Simulation summary

We ran r²SCAN+rVV10 on a-Se-Ga (9 at.% Ga, balance Se) (remark: a learned potential made the glass; this method failed its lab check; its conductivities tend to be low) and found that its diffuson thermal conductivity (Allen-Feldman) at room temperature is 0.139 W/(m·K) and its heat diffusivity at room temperature is 0.106 mm²/s.

When amorphous zirconium aluminum titanium oxide (Zr<sub>0.77</sub>Al<sub>0.12</sub>Ti<sub>0.11</sub>O<sub>1.94</sub>) is calculated with r²SCAN+rVV10 (remark: a learned potential made the glass; this method failed its lab check; its conductivities tend to be low), the diffuson thermal conductivity (Allen-Feldman) at room temperature is 1.05 W/(m·K) and the heat diffusivity at room temperature is 0.418 mm²/s.

When amorphous tin magnesium gallium oxide (Mg/(Sn+Mg+Ga) = 0.26, Ga/(Sn+Mg+Ga) = 0.2) is calculated with r²SCAN+rVV10 (remark: a learned potential made the glass; this method failed its lab check; its conductivities tend to be low), the diffuson thermal conductivity (Allen-Feldman) at room temperature is 0.868 W/(m·K) and the heat diffusivity at room temperature is 0.343 mm²/s.

When amorphous carbon (2.8 g/cc) is calculated with r²SCAN+rVV10 (remark: a learned potential made the glass; this method failed its lab check; its conductivities tend to be low), the diffuson thermal conductivity (Allen-Feldman) at room temperature is 2.03 W/(m·K) and the heat diffusivity at room temperature is 1.04 mm²/s.

We ran r²SCAN+rVV10 on a-C-B (42 at.% B, balance C, 1.859 g/cc) (remark: a learned potential made the glass; this method failed its lab check; its conductivities tend to be low) and found that its diffuson thermal conductivity (Allen-Feldman) at room temperature is 1.57 W/(m·K) and its heat diffusivity at room temperature is 0.866 mm²/s.

When a-Ti-Zr-O (cation ratio Ti:Zr = 88:12) is calculated with r²SCAN+rVV10 (remark: a learned potential made the glass; this method failed its lab check; its conductivities tend to be low), the diffuson thermal conductivity (Allen-Feldman) at room temperature is 1.19 W/(m·K) and the heat diffusivity at room temperature is 0.454 mm²/s.

We ran r²SCAN+rVV10 on a-Se-Sb-Ge-Te (27 at.% Sb, 8 at.% Ge and 8 at.% Te, balance Se) (remark: a learned potential made the glass; this method failed its lab check; its conductivities tend to be low) and found that its diffuson thermal conductivity (Allen-Feldman) at room temperature is 0.149 W/(m·K) and its heat diffusivity at room temperature is 0.117 mm²/s.

We ran r²SCAN+rVV10 on a-SiAlON (22 at.% Si, 19.5 at.% Al, 29.3 at.% O and 29.3 at.% N) (remark: a learned potential made the glass; this method failed its lab check; its conductivities tend to be low) and found that its diffuson thermal conductivity (Allen-Feldman) at room temperature is 1.29 W/(m·K) and its heat diffusivity at room temperature is 0.592 mm²/s.

We ran r²SCAN+rVV10 on a-Se-Sb-As (33 at.% Sb and 17 at.% As, balance Se) (remark: a learned potential made the glass; this method failed its lab check; its conductivities tend to be low) and found that its diffuson thermal conductivity (Allen-Feldman) at room temperature is 0.169 W/(m·K) and its heat diffusivity at room temperature is 0.125 mm²/s.

When a-IZO (In:Zn = 50:50) is calculated with r²SCAN+rVV10 (remark: a learned potential made the glass; this method failed its lab check; its conductivities tend to be low), the diffuson thermal conductivity (Allen-Feldman) at room temperature is 0.802 W/(m·K) and the heat diffusivity at room temperature is 0.306 mm²/s.

When amorphous titanium niobium gallium zirconium oxide (Nb/(Ti+Nb+Ga+Zr) = 0.17, Ga/(Ti+Nb+Ga+Zr) = 0.09, Zr/(Ti+Nb+Ga+Zr) = 0.07) is calculated with r²SCAN+rVV10 (remark: a learned potential made the glass; this method failed its lab check; its conductivities tend to be low), the diffuson thermal conductivity (Allen-Feldman) at room temperature is 1.08 W/(m·K) and the heat diffusivity at room temperature is 0.422 mm²/s.

We ran r²SCAN+rVV10 on a-Si<sub>19.43</sub>O<sub>55.48</sub>Na<sub>17.67</sub>Ca<sub>3.89</sub>Mg<sub>2.83</sub>Al<sub>0.71</sub> (remark: a learned potential made the glass; the cells have voids; this method failed its lab check; its conductivities tend to be low) and found that its diffuson thermal conductivity (Allen-Feldman) at room temperature is 0.777 W/(m·K) and its heat diffusivity at room temperature is 0.370 mm²/s.

When a-Te-Se-Ge (35 at.% Se and 26 at.% Ge, balance Te) is calculated with r²SCAN+rVV10 (remark: a learned potential made the glass; this method failed its lab check; its conductivities tend to be low), the diffuson thermal conductivity (Allen-Feldman) at room temperature is 0.129 W/(m·K) and the heat diffusivity at room temperature is 0.107 mm²/s.

When amorphous Hf77La18Si5 oxide is calculated with r²SCAN+rVV10 (remark: a learned potential made the glass; this method failed its lab check; its conductivities tend to be low), the diffuson thermal conductivity (Allen-Feldman) at room temperature is 0.806 W/(m·K) and the heat diffusivity at room temperature is 0.328 mm²/s.

When a-Te-S-Se-Sb (27 at.% S, 23 at.% Se and 13 at.% Sb, balance Te) is calculated with r²SCAN+rVV10 (remark: a learned potential made the glass; this method failed its lab check; its conductivities tend to be low), the diffuson thermal conductivity (Allen-Feldman) at room temperature is 0.144 W/(m·K) and the heat diffusivity at room temperature is 0.115 mm²/s.

When a-Se-Ge-Sb-Te (25 at.% Ge, 14 at.% Sb and 6 at.% Te, balance Se) is calculated with r²SCAN+rVV10 (remark: a learned potential made the glass; this method failed its lab check; its conductivities tend to be low), the diffuson thermal conductivity (Allen-Feldman) at room temperature is 0.156 W/(m·K) and the heat diffusivity at room temperature is 0.118 mm²/s.

We ran r²SCAN+rVV10 on amorphous indium gallium tin hafnium oxide (Ga/(In+Ga+Sn+Hf) = 0.28, Sn/(In+Ga+Sn+Hf) = 0.12, Hf/(In+Ga+Sn+Hf) = 0.07) (remark: a learned potential made the glass; this method failed its lab check; its conductivities tend to be low) and found that its diffuson thermal conductivity (Allen-Feldman) at room temperature is 0.791 W/(m·K) and its heat diffusivity at room temperature is 0.315 mm²/s.

When a-SiAlHfON (15.7 at.% Si, 12.2 at.% Al, 11.4 at.% Hf, 37 at.% O and 23.7 at.% N) is calculated with r²SCAN+rVV10 (remark: a learned potential made the glass; this method failed its lab check; its conductivities tend to be low), the diffuson thermal conductivity (Allen-Feldman) at room temperature is 0.865 W/(m·K) and the heat diffusivity at room temperature is 0.381 mm²/s.

We ran r²SCAN+rVV10 on amorphous hafnium scandium oxide (Sc/(Hf+Sc) = 0.33) (remark: a learned potential made the glass; this method failed its lab check; its conductivities tend to be low) and found that its diffuson thermal conductivity (Allen-Feldman) at room temperature is 0.874 W/(m·K) and its heat diffusivity at room temperature is 0.340 mm²/s.

When amorphous silicon sodium lithium oxide (Na/(Si+Na+Li) = 0.35, Li/(Si+Na+Li) = 0.15) is calculated with r²SCAN+rVV10 (remark: a learned potential made the glass; this method failed its lab check; its conductivities tend to be low), the diffuson thermal conductivity (Allen-Feldman) at room temperature is 0.773 W/(m·K) and the heat diffusivity at room temperature is 0.377 mm²/s.

When amorphous tin germanium indium zinc oxide (Ge/(Sn+Ge+In+Zn) = 0.2, In/(Sn+Ge+In+Zn) = 0.16, Zn/(Sn+Ge+In+Zn) = 0.16) is calculated with r²SCAN+rVV10 (remark: a learned potential made the glass; this method failed its lab check; its conductivities tend to be low), the diffuson thermal conductivity (Allen-Feldman) at room temperature is 0.773 W/(m·K) and the heat diffusivity at room temperature is 0.311 mm²/s.

We ran r²SCAN+rVV10 on a-Se-Ga (16 at.% Ga, balance Se) (remark: a learned potential made the glass; this method failed its lab check; its conductivities tend to be low) and found that its diffuson thermal conductivity (Allen-Feldman) at room temperature is 0.148 W/(m·K) and its heat diffusivity at room temperature is 0.109 mm²/s.

When amorphous aluminum boron oxide (Al<sub>0.74</sub>B<sub>0.26</sub>O<sub>1.5</sub>) is calculated with r²SCAN+rVV10 (remark: a learned potential made the glass; this method failed its lab check; its conductivities tend to be low), the diffuson thermal conductivity (Allen-Feldman) at room temperature is 1.24 W/(m·K) and the heat diffusivity at room temperature is 0.527 mm²/s.

When a-Si:H (21 at.% H, 2.191 g/cc) is calculated with r²SCAN+rVV10 (remark: a learned potential made the glass; this method failed its lab check; its conductivities tend to be low), the diffuson thermal conductivity (Allen-Feldman) at room temperature is 0.623 W/(m·K) and the heat diffusivity at room temperature is 0.360 mm²/s.